Ga9Co3Nd2 (space group Cmcm)
functional: r2SCAN
d_NN(Co–Ga): 2.52 Å
d_NN(Nd–Ga): 3.00 Å

Bi2InAg (space group P4/mmm)
functional: r2SCAN+rVV10
spectral position of the reflectivity minimum: 740 nm
R_min at the reflectivity dip: 64 %

Ba2YbSbO6 (space group Fm-3m)
functional: r2SCAN
occupation n_5s per Sb atom: 0.7
band center ε_5s − E_VBM of occupied Sb states: -7.82 eV
occupation n_5p per Sb atom: 1.1
band center ε_5p − E_VBM of occupied Sb states: -4.60 eV
occupation n_2p per O atom: 5.1
band center ε_2p − E_VBM of occupied O states: -2.19 eV

Fe3YBa2O8 (space group P4/mmm)
functional: r2SCAN+U
energy above the convex hull: 1 meV per atom
ρ_calc: 6.00 g/cm^3

Cs2MgSnS4 (space group I-4)
functional: r2SCAN+rVV10
E_f: -1.26 eV/atom

PaPm3Cs3S8 (space group R-3m)
functional: r2SCAN+rVV10 shifted to the HSE06 gap
static refractive index n(0): 2.09
ε_inf: 4.38
RI at 589 nm: 2.17
zero-frequency electronic birefringence Δn(0): 0.114
birefringence Δn at 589 nm: 0.181
photon energy at which the direct absorption coefficient reaches 1 μm⁻¹: 1.98 eV

sodalite-type Al3Li4Si3O12Cl
functional: HSE06
calculated bandgap energy: 6.94 eV

Ti4AuN2S (space group P-6m2)
functional: r2SCAN
occupation n_3p per S atom: 4.6
occupied S 3p band center relative to the Fermi level: -5.59 eV